Na2SbBr4 (I4/mmm)
functional: r2SCAN+rVV10
atomic volume: 29 Å^3/atom

tantalum oxyphosphate (Cc)
functional: B3LYP
calculated smallest direct band-gap energy Eg,dir: 5.61 eV
density ρ: 5.21 g/cc

GeSi9 (I-4m2)
functional: HSE06
enthalpy of formation: 0.0 eV atom⁻¹

LiTaO2 (P6_3/mmc)
functional: HSE06
ε(0): 14

LuNiZnIn4 (P4/mmm)
functional: PBEsol
ρph(300 K) along the most conductive axis: 10.35 μΩ·cm
resistivity anisotropy ρ_max/ρ_min: 1.90
electron-phonon resistivity at 77 K in the Ziman approximation: 2.40 μΩ·cm
phonon-limited temperature coefficient of resistivity α (300 K): 0.35 % per K
Drude relaxation time at 300 K: 14.4 fs
ħω_p (PBEsol): 5.26 eV

indium gallium zinc oxide (R3m)
functional: r²SCAN
optical dielectric constant: 4.08
lowest optical phonon frequency at Γ: 90 cm⁻¹
max. Gamma-point phonon frequency (incl. LO/TO splitting): 664 cm⁻¹
lab value: ZnInGaO4 (phase not stated): electronic permittivity = 3.6

BeIn2Si4As8 (I-4)
functional: HSE06
calculated smallest direct band-gap energy Eg,dir: 1.46 eV

KCu4As (Cmcm)
functional: r2SCAN+rVV10
atomic volume: 17 Å^3/atom